Calculated properties

When Cs₂BiCuBr₆ in Cm is calculated with r²SCAN, the volumetric mass density is 4.71 g/cc and the cohesive energy (E_coh) is 2.82 eV atom⁻¹.
We ran r²SCAN on YTi₂O₅F in Cm and found that its volumetric mass density is 4.21 g/cc, its formation energy ΔE_cp relative to the most competing phases is 12 meV per atom and its cohesive energy (E_coh) is 6.79 eV atom⁻¹.
In experiments on Pb(SCN)2 (C2/c), the density is 3.82 g/cm³ (given as specific gravity). When Pb(SCN)₂ in P4̄m2 is calculated with r²SCAN, the volumetric mass density is 3.77 g/cc, the formation energy ΔE_cp relative to the most competing phases is 328 meV per atom and the cohesive energy (E_coh) is 4.66 eV atom⁻¹.
We ran r²SCAN+rVV10 on Bi₂SnS₄ in R3̄m and found that its volumetric mass density is 6.16 g/cc, its formation energy ΔE_cp relative to the most competing phases is 48 meV per atom and its cohesive energy (E_coh) is 3.41 eV atom⁻¹.
We ran r²SCAN on Sc2TaMoC4 in R-3m and found that its volumetric mass density is 7.56 g/cc, its formation energy ΔE_cp relative to the most competing phases is 10 meV per atom, its cohesive energy (E_coh) is 7.15 eV atom⁻¹ and its DOS at E_F is 0.31 per eV per atom.
When BaNdO(BO₃) in P6̄m2 is calculated with r²SCAN, the volumetric mass density is 5.53 g/cc and the formation energy ΔE_cp relative to the most competing phases is 0 meV per atom.
Experimentally, Na2O2 (P-62m) has a density of 2.6 g/cm³ (hexagonal). When Na2O2 in P-62m is calculated with r²SCAN, the volumetric mass density is 2.69 g/cc and the cohesive energy (E_coh) is 3.16 eV atom⁻¹.
When NaTe in P6₃/mmc is calculated with r²SCAN, the volumetric mass density is 3.86 g/cc, the formation energy ΔE_cp relative to the most competing phases is 32 meV per atom, the cohesive energy (E_coh) is 2.51 eV atom⁻¹ and the DOS at E_F is 0.44 per eV per atom.
We ran r²SCAN on SrNiGeH in P4/nmm and found that its volumetric mass density is 5.19 g/cc, its formation energy ΔE_cp relative to the most competing phases is 8 meV per atom, its cohesive energy (E_coh) is 3.73 eV atom⁻¹ and its DOS at E_F is 0.30 per eV per atom.
We ran r²SCAN on LaIr₂Si₂ in P4/nmm and found that its volumetric mass density is 10.93 g/cc, its formation energy ΔE_cp relative to the most competing phases is 23 meV per atom, its cohesive energy (E_coh) is 6.61 eV atom⁻¹ and its DOS at E_F is 0.54 per eV per atom.
When KTbCr₂O₈ in P2₁2₁2₁ is calculated with r²SCAN, the volumetric mass density is 4.04 g/cc and the formation energy ΔE_cp relative to the most competing phases is -43 meV per atom.
When RhPb₂ in I4/mcm is calculated with r²SCAN, the volumetric mass density is 12.92 g/cc, the formation energy ΔE_cp relative to the most competing phases is 12 meV per atom, the cohesive energy (E_coh) is 3.80 eV atom⁻¹ and the DOS at E_F is 0.49 per eV per atom.
We ran r²SCAN on Sr3NbSb3O in Pnma and found that its volumetric mass density is 4.66 g/cc, its formation energy ΔE_cp relative to the most competing phases is 40 meV per atom and its cohesive energy (E_coh) is 4.22 eV atom⁻¹.
When Li₂VO₂N in Cmc2₁ is calculated with r²SCAN+rVV10, the volumetric mass density is 2.90 g/cc, the formation energy ΔE_cp relative to the most competing phases is 4 meV per atom and the cohesive energy (E_coh) is 5.17 eV atom⁻¹.
We ran r²SCAN on KAlTe₂ in C2/c and found that its volumetric mass density is 3.70 g/cc, its formation energy ΔE_cp relative to the most competing phases is -73 meV per atom and its cohesive energy (E_coh) is 3.21 eV atom⁻¹.
When LuCuTeSe in P3m1 is calculated with r²SCAN, the volumetric mass density is 7.57 g/cc, the formation energy ΔE_cp relative to the most competing phases is 100 meV per atom and the cohesive energy (E_coh) is 4.38 eV atom⁻¹.